Within DFT-r2SCAN, NaLiZnPbSe$_4$ in #7 is found to have a hole mass (harmonic mean over directions) of 0.518 m_e.

MgGaAlSeS$_2$Te in #1 was studied in DFT-PBEsol (remark: doubtful), where its hole mass (harmonic mean over directions) equals 0.947 m_e.

AuAlTe$_2$ in #122 was studied in DFT (LDA) (remark: doubtful: the gap is so narrow that the bands may be inverted), where its hole mass (harmonic mean over directions) equals 0.081 m_e.

monoclinic MgCd2AsClI2 in Pm, #6 was studied in DFT-HSE06 (remark: doubtful), where its hole mass (harmonic mean over directions) equals 0.393 m_e.

CdAt$_2$ in #166 was studied in r²SCAN+SOC, where its hole mass (harmonic mean over directions) equals 0.412 m_e.

Within TASK, aluminium niobate (AlNbO$_4$) in #119 is found to have a hole mass (harmonic mean over directions) of 2.946 m_e.

Mg4HgSe2Te3 in Imm2 was studied in DFT-PBEsol, where its hole mass (harmonic mean over directions) equals 0.376 m_e, its shear modulus (Hill average) equals 12.82 GPa, its Young's modulus (Hill average) equals 34.83 GPa, its Poisson's ratio (Hill average) equals 0.358 and its longitudinal speed of sound in a polycrystal equals 3.567 km/s.

Within LDA+U, CsCd$_2$BO$_3$Cl$_2$ in #155 is found to have a hole mass (harmonic mean over directions) of 2.095 m_e.